compound & space group & case & theory & remark & result \\
\hline
(111)-oriented CoSi2 with a bare surface ending in the atomic planes Si, Co, Si & - & surface Co atom (bonded to 7 Si, and to B of the adsorbate; 0.6 Å below the adsorbate-free surface's top heavy atom) beside intact adsorbed BCl3, adsorbed at an areal density of 0.91/nm² & r²SCAN on r²SCAN+rVV10 geometries & at best metastable, as a reacted form is lower & ground-state partial charge on Co from Bader analysis -1.14 e; Bader charge of Co with the core hole (hole charge included) -0.88 e \\
interstitial Co in borosilicate glass at 4 B : 15 Si & - & charge state 0, averaged over the lowest-energy site in each cell & r2SCAN & the glass is a bond-switching model & net atomic charge of Co from Bader analysis 0.72 e; total spin magnetic moment 2 μB \\
WC & P-6m2, hexagonal & Co diffusion via vacancies, substitutional on the C site, paired with V_C & r2SCAN & - & q_Bader(Co) at the transition state -0.63 e; local magnetic moment on Co in the transition state 0.0 μB; V_rel (saddle point) 8.9 Å³; minimum Co-W distance at the transition state 2.24 angstrom; minimum Co-C distance at the transition state 2.87 angstrom \\
ZnO & P6_3mc, hexagonal & substitutional Co on the Zn site at the (11-20) prismatic stacking fault, 1/2[1-101] translation, in the 0 charge state & r2SCAN & - & net atomic charge of Co from Bader analysis, site nearest the fault plane 1.27 e; dNN(Co), site closest to fault plane 1.942 angstrom; Bader charge of Co far from the fault 1.28 e; nearest-neighbor distance of Co far from the fault 1.973 angstrom; ΔV_rel at a site remote from the fault plane 0.0 Å³ \\
single Co atom on free-standing graphene with a V_C monovacancy, 2% biaxial tensile strain & - & adatom at its binding site & r²SCAN+rVV10 & - & net atomic charge of Co from Bader analysis 0.66 e; Hirshfeld spin moment of Co 0.41 μB; total spin magnetic moment 1 μB; distance of closest approach between Co and C atoms 1.76 angstrom \\
HfN & Fm-3m, cubic & Co diffusion via vacancies, substitutional on the N site, paired with V_N & r2SCAN & - & q_Bader(Co) at the transition state -1.10 e; local magnetic moment on Co in the transition state 0.0 μB; V_rel (saddle point) 11.8 Å³; minimum Co-Hf distance at the transition state 2.14 angstrom; minimum Co-N distance at the transition state 2.31 angstrom \\
Co (single atom) / free-standing pristine 1L 1H-WS2 & - & adatom at its binding site & r²SCAN+rVV10 & - & net atomic charge of Co from Bader analysis 0.50 e; Hirshfeld spin moment of Co 1.13 μB; total spin magnetic moment 1 μB; distance of closest approach between Co and S atoms 2.09 angstrom; distance of closest approach between Co and W atoms 2.54 angstrom \\
TiAlN2 & I4_1/amd, tetragonal & Co-for-Ti substitution (Co_Ti), ordered alloy & r2SCAN & - & q_Bader(Co) 0.94 e; μ(Co) 2.01 μB; Ω_rel -0.7 Å³; shortest cobalt-nitrogen distance 2.13 angstrom \\
Nb2N & P-31m, trigonal & interstitial Co (Co_i) & r2SCAN & - & q_Bader(Co) -1.03 e; μ(Co) 0.0 μB; Ω_rel 10.2 Å³; shortest cobalt-niobium distance 2.30 angstrom; shortest cobalt-nitrogen distance 2.58 angstrom \\
TiAl3 & I4/mmm, tetragonal & Co-for-Ti substitution (Co_Ti) & r2SCAN & - & q_Bader(Co) -0.98 e; μ(Co) 1.27 μB; Ω_rel -7.2 Å³; shortest cobalt-aluminum distance 2.63 angstrom \\
interstitially incorporated Co in amorphous Si3N4 & - & charge state +3, averaged over the lowest-energy site in each cell & r2SCAN & a learned potential made the glass; charge or spin leaves the guest in some cells; the guest binds to a flaw of the glass in some cells; an electronic state is unsure & net atomic charge of Co from Bader analysis 1.21 e; total spin magnetic moment 2 μB \\
Ta2C & P-3m1, trigonal & Co-for-C substitution (Co_C) & r2SCAN & - & q_Bader(Co) -1.51 e; μ(Co) 0.0 μB; Ω_rel 9.4 Å³; shortest cobalt-tantalum distance 2.30 angstrom \\
Nb4N3 & I4/mmm & Co on N's site, the lowest of the inequivalent sites & r2SCAN & - & q_Bader(Co) -1.59 e; μ(Co) 0.0 μB; Ω_rel 10.4 Å³; shortest cobalt-niobium distance 2.29 angstrom \\
Ti3SiC2 & P6_3/mmc, hexagonal & Co diffusion via vacancies, substitutional on the Si site, paired with V_Si & r2SCAN & - & cobalt Bader net charge in the minimum-energy state -0.97 e; Co magnetic moment in the lowest-energy configuration 0.94 μB; relaxation volume Ω_rel of the lowest-energy state 2.0 Å³; d_min(Co-Si) in the lowest-energy configuration 2.35 angstrom; d_min(Co-Ti) in the lowest-energy configuration 2.56 angstrom \\
TaN & P-6m2, hexagonal & Co diffusion via vacancies, substitutional on the N site, paired with V_N & r2SCAN & - & q_Bader(Co) at the transition state -1.07 e; local magnetic moment on Co in the transition state 0.0 μB; V_rel (saddle point) 11.2 Å³; minimum Co-Ta distance at the transition state 2.24 angstrom \\
Al3Sc & Pm-3m, cubic & Co-for-Al substitution (Co_Al) & r2SCAN & - & q_Bader(Co) -1.06 e; μ(Co) 1.51 μB; Ω_rel -4.8 Å³; shortest cobalt-aluminum distance 2.77 angstrom; shortest cobalt-scandium distance 2.90 angstrom \\